With r²SCAN, we obtain for the neutral N vacancy (VN) (site 1 of 6) in ordered Sc₀.₅Al₀.₅N [Cm] (periodic cell with 36 atoms) a mean outward NN displacement Δr around the defect of 0.072 Å and a largest displacement of a host atom of 0.096 Å.
Calculations on a P-for-As substitution (PAs) in chalcopyrite cadmium germanium diarsenide (on 1 of 16 sublattice sites) with r²SCAN yield an energy of substitution of 0.0 eV.
Calculations on a La-for-Ba substitution (LaBa) in SnGa₄Pd₃Ba₂ [C222] (on 1 of 6 sublattice sites) with GGA-PBEsol yield an energy of substitution of -0.6 eV.
With BLYP, we obtain for D019 SnTi₃ [P6₃/mmc] an average DOS within approximately ±0.2 eV of the Fermi level of 1.150 states/eV per atom.
With HSE, we obtain for a neutral H interstitial (Hᵢ) in Au₃Pd₄Ti [I4/mmm] (periodic cell with 32 atoms) an average DOS within approximately ±0.4 eV of the Fermi level of 0.359 states/eV per atom.
With r²SCAN, we obtain for Au₂KCs₃P₂ [Pm] an average volume per atom of 34 Å³ per atom.
With HSE, we obtain for a PtIr₃(1 0 0) slab [I4/mmm] (7.7 Å thick) (remark: doubtful: it includes the strain energy of another functional's geometry) a specific surface energy of 3.0 J/m2.
With HISS, we obtain for the (11-20) surface of Cd2SnS2Se [P3m1] (4.0 Å film) a computed band-gap energy of 3.2 eV.
Calculations on Al₂AgCo [I4̄m2] with GGA-PBEsol (remark: doubtful: the cell is unstable against strain in DFT) yield a second-order elastic constant C11 of 167.7 GPa, a second-order elastic constant C12 of 187.5 GPa, a second-order elastic constant C13 of 93.07 GPa, a second-order elastic constant C33 of 236.9 GPa and a second-order elastic constant C44 of 61.91 GPa.
With r²SCAN+SOC, we obtain for an Al₃PdIr₂Zr₃(101̄0) slab [P6̄2m] (18.5 Å thick) an average DOS within approximately ±0.2 eV of the Fermi level of 0.548 states/eV per atom.
With HSE, we obtain for In substituting for Sn in Ca2SnO4 [Imma] (1 in 4) (remark: doubtful: it includes the strain energy of another functional's geometry) an energy of substitution of 3.0 eV.
With vdW-DF2, we obtain for a S-for-O substitution (SO) (next to 2 Ir and 1 Mg) in IrMgO₄ [Pnc2] (on 1 of 16 sublattice sites) an average DOS within approximately ±0.4 eV of the Fermi level of 0.655 states/eV per atom.
Calculations on Re substituting for Fe in DyFe4Cu3O12 [Im-3] (1 in 8) with HSE (remark: doubtful) yield a net spin magnetisation per cell of 25 Bohr magnetons.
Calculations on a Te-for-S substitution (Te_S) (next to 2 Cu and 1 V) in VCu₂RbS₄ [Ama2] (on 1 of 16 sublattice sites) with r²SCAN yield an energy of substitution of 1.0 eV.
With HSE, we obtain for a La-for-vanadium substitution (La_V) in L12 Rh₃V (on 1 of 8 sublattice sites) an average DOS within approximately ±0.4 eV of the Fermi level of 0.470 states/eV per atom.
Calculations on a Pt₂Co(1 1 0) slab [I4₁/amd] (5.4 Å thick) with GGA-PBEsol yield an average DOS within approximately ±0.2 eV of the Fermi level of 1.407 states/eV per atom, a spin polarization around the Fermi energy of -48.07 % and a maximum local spin moment of 2.126 Bohr magnetons.